First-principles data

Crystal & Symmetry & Case & Functional & Remark & Substitution energy E_sub [eV] \\
\hline
ZrSSe & P3m1 & Cl-for-Se substitution, substitution level 1/9 & PET-OMat-S+D3(BJ) (machine-learned potential) & - & -1.21 \\
Ga7P6As & Cm & Ge substituting for Ga (site 2 of 4), 1 in 14 & PBE & doubtful & 1.53 \\
4H-Ge & - & Sb at a substitutional site (site 1 of 2), substitution level 1/32 & PET-OMAD-S (machine-learned potential) & - & 0.63 \\
B2 MgAu & Pm-3m & Zn substituting for Au, 1 in 16 & PET-OMat-S (machine-learned potential) & - & 0.96 \\
InGa₅N₆ & P3m1 & O-for-N substitution (site 1 of 6), substitution level 1/18 & PBEsol+D3(BJ) & doubtful: it includes the strain energy of another functional's geometry & -1.30 \\
HfTi₂N₃ & P3̄m1 & Zr-for-Ti substitution, substitution level 1/8 & optB88-vdW & doubtful: it includes the strain energy of another functional's geometry & 0.18 \\
Au₂In₃Sn & R3m & As-for-Sn substitution, substitution level 1/4 & PET-MAD-S 1.6 (machine-learned potential) & - & 0.41 \\
TiAgZn₃P₄ & P4̄3m & S-for-P substitution, substitution level 1/16 & r2SCAN & - & -1.84 \\
Ti₂CSn MAX phase & - & Pb-for-Sn substitution, substitution level 1/8 & LAK & doubtful: it includes the strain energy of another functional's geometry & 0.66 \\
Mg2AsI & P3m1 & Li substituting for Mg (3-fold site), under -0.75% of biaxial strain in the (0001) plane (on the ordered crystal's own axes), 1 in 18 & PBE & doubtful: it includes the strain energy of another functional's geometry & 0.84 \\
MgZrInC & P6̄m2 & B-for-C substitution, substitution level 1/8 & r2SCAN+rVV10 & doubtful: it includes the strain energy of another functional's geometry & 1.20 \\
TiSi₂O₆ & C2 & F-for-O substitution (site 3 of 3), substitution level 1/24 & SevenNet-0+D3(BJ) (machine-learned potential) & - & 0.76 \\
O3-NaRhO₂ & - & Pt-for-Rh substitution, +0.75% (0001) epitaxial strain, dopant fraction 1/7 & PBEsol & doubtful & 1.93 \\
SrAlSi & P-6m2 & Ga substituting for Si, 1 in 8 & PBEsol & - & 0.05 \\
HfNbS₄ & P2/m & vanadium-for-Nb substitution, substitution level 1/4 & LDA & doubtful & 0.67 \\
NaSrIn₃P₄ & P4̄3m & Mg-for-Na substitution, substitution level 1/4 & r2SCAN & - & -0.77 \\
B8 MgTe & - & Bi-for-Te substitution, substitution level 1/24 & PBEsol & doubtful & 2.29 \\
HfWN & P31m & P-for-N substitution (site 2 of 2), substitution level 1/9 & LDA & - & 3.32 \\
InNa₃O₂ & Pmmm & Cd-for-In substitution, substitution level 1/4 & LDA & doubtful: it includes the strain energy of another functional's geometry & 0.13 \\
alpha-LiBi & - & Ge-for-Bi substitution, substitution level 1/16 & PET-OMat-S (machine-learned potential) & - & 0.40 \\
Ga4AsPSb2 & Pm & Si substituting for P, 1 in 4 & MACE-MPA-0+D3(BJ) (machine-learned potential) & - & 0.99 \\
VCo2Sn & Fm-3m & Bi substituting for Sn, 1 in 8 & MACE-MPA-0 (machine-learned potential) & - & 1.66 \\
NbReSi & P31m & Sb substituting for Si (6-fold site), 1 in 9 & PBEsol & doubtful: it includes the strain energy of another functional's geometry & 2.84 \\
rhombohedral Ni₃C & - & Mn-for-Ni substitution, substitution level 1/24 & PBEsol & - & 0.07 \\
ordered Al₀.₂₅Ga₀.₇₅P & P4̄3m & Sn-for-Ga substitution, substitution level 1/12 & PBE & doubtful: it includes the strain energy of another functional's geometry & 1.81 \\
SnGeSi3 & R3m & Sb substituting for Si (site 2 of 6), 1 in 18 & PBEsol & doubtful: it relaxed to a cell whose proportions differ from the given one's by over 8% & 0.66 \\
WTaTe₄ & P6̄m2 & vanadium-for-Ta substitution, substitution level 1/4 & LDA & doubtful: it includes the strain energy of another functional's geometry & 0.01 \\
4H-SiC & - & Al-for-Si substitution (site 1 of 2), substitution level 1/16 & RPBE & - & 1.55 \\
ordered In₀.₃₇₅Ga₀.₅Al₀.₁₂₅P & Pm & Zn-for-Ga substitution (site 2 of 4), substitution level 1/8 & PBE & - & 0.92 \\
RbZn₄As₃ & P4/mmm & Sr-for-Rb substitution, substitution level 1/4 & PBE & - & -0.28 \\
willemite-II Si₃N₄ & - & B-for-Si substitution, substitution level 1/12 & r2SCAN & - & 2.86 \\
ordered W₀.₅Mo₀.₅SeTe & P3m1 & S-for-Se substitution (next to 3 Mo), substitution level 1/8 & optB88-vdW & doubtful: it includes the strain energy of another functional's geometry & -0.50 \\